Within HSE06, WRu2Ga [P4/mmm] is found to have a calculated electronic band gap of 0.00 eV.
Within r²SCAN, CuIn2 [P4/nmm] is found to have a calculated electronic band gap of 0.00 eV.